Simulation summary

1. α-gallium(III) nitride, $\mathrm{Cd_{Ga}}$-$\mathrm{Mg_{Ga}}$ pair, q = -1, S = 1/2, approximate Cs symmetry: HSE06 net spin on all the Cd atoms 0.05 electrons, net spin on all the Ga atoms -0.02 electrons, net spin on all the Mg atoms 0.00 electrons, net spin on all the N atoms 0.97 electrons